First-principles data

Within r2SCAN+rVV10, the H interstitial near the amorphous Al2O3/monolayer WSe2 interface (0.4 Å deep on the ML WSe2 side of interface 2, +1 charge state bonded to 1 O, -1 charge state bonded to 1 Al) (remark: one site in one model; one charge is only metastable; includes a wider rearrangement of the stack; not converged with the cell's size; a charge may be bound only by the small cell; the same calculation in HSE06 missed its lab check) is found to have an ε(0/-1) − E_VBM (monolayer WSe2) of -0.06 eV.